First-principles data

When the reaction O-[C3H9Si]* + Hf(MeCp)2Me(OMe) → O-Hf(MeCp)2(OMe)* + [C3H9Si]Me (Hf(MeCp)2Me(OMe) = methoxo(methyl)bis(methylcyclopentadienyl)hafnium) at a full inhibitor layer of (dimethylamino)trimethylsilane (bound by SiMe3(NMe2) + H* → SiC3H9* + C2H7N; 2.8 per nm²), less one molecule per cell, on amorphous SiO2 with 4.1 OH per nm² (1.45 nm² cell) is calculated with ωB97M-V//r²SCAN+rVV10 (remark: not checked against measurements; an unconfirmed saddle; one patch of a glass that a learned potential made; the slab has a lower form), the ΔE$_{TS}$ (vs. separated reactants) is 1.34 eV and the activation energy from the adsorbed state is 2.48 eV.